Crystal	Case	Functional	Remark	Result
Si(100)-(2×1):H with one H per dimer atom	reaction AcOH → C2H4O2* (in which the surface's Si-Si bond parts; AcOH = acetic acid), 1.18 nm² periodic slab model	ωB97M-V//r2SCAN+rVV10	r2SCAN+rVV10 missed its lab check on barriers	activation barrier (from the adsorbed state) 1.67 eV; transition-state energy (relative to the separated reactants) 1.24 eV
amorphous SiO$_{2}$ with a surface Si-CH$_{3}$ density of 4.1 nm⁻²	etch step (*O)2Si(CH3)2 + HF(g) + NH3(g) → (*O)2SiF(CH3) + CH4(g) + NH3(g) (HF replacing CH3, with NH3 as the proton's relay), site: Si, initial bonds: O 1.64 Å, O 1.65 Å, C 1.84 Å, C 1.85 Å, bond broken: 1.84 Å, cell area: 1.45 nm²	HSE06-D3(BJ)//r2SCAN+rVV10 with a ωB97M-V cluster correction	r2SCAN+rVV10 missed its lab check on barriers; a higher saddle may lie on the way; may include the release of crowding strain; one patch of a glass that a learned potential made; one site of one small amorphous model	activation barrier (from the adsorbed state) 1.55 eV; transition-state energy (relative to the separated reactants) 0.53 eV; reverse barrier (from the adsorbed products) 2.86 eV